Calculated properties

The (011) surface of BaIn2Te4 in Cccm was studied in r2SCAN+rVV10, where its semilocal electron affinity equals 4.45 eV and its semilocal ionisation energy equals 5.70 eV.

A neutral Te vacancy in CdBe4Te5 in I-4 was studied in r2SCAN+rVV10, where its change of the net moment by a vacancy equals 0.00 μB.

the (001) PrNiBi2 surface in P4/nmm was studied in DFT-r2SCAN, where its adsorption energy of H2O by r2SCAN equals -0.67 eV, its adsorption energy of NH3 by r2SCAN equals -0.72 eV and its adsorption energy of H2O less that of NH3 by r2SCAN equals 0.053 eV.

Within DFT-r2SCAN, Ga2Si2O7 in C2/m is found to have a volume of 10 Å³/atom.